Calculated properties

With rev-vdW-DF2//r2SCAN+rVV10, we obtain for the reaction Ge-O-H* + Zr(NMe2)4 → Ge-O-Zr(NMe2)3* + HNMe2 (next cycle's ligand exchange; following O-H* + GeCl4 → O-GeCl3* + HCl and then O-GeCl3* + H2O → O-GeCl2(OH)* + HCl and then O-GeCl2(OH)* + H2O → O-GeCl(OH)2* + HCl and then O-GeCl(OH)2* + H2O → O-Ge(OH)3* + HCl; the grafted Ge is bonded to one O of the surface) on (101) face of α-cristobalite (SiO2) bearing 4.9 single silanols (≡Si–OH) per square nanometre (1.63 nm² supercell) (remark: not checked against measurements) an E(pre-reaction complex) − E(surface) − E(gas-phase reactant) of -1.52 eV, an E_rxn (non-interacting reactants to non-interacting products) of -1.26 eV, a reaction energy from separated reactants to separated products at the most favorable site found of -1.40 eV, a reaction energy ΔE from non-interacting reactants to adsorbed products, desorption not included of -1.83 eV and an energy change on desorption of the product molecule (adsorbed → gas) of 0.57 eV.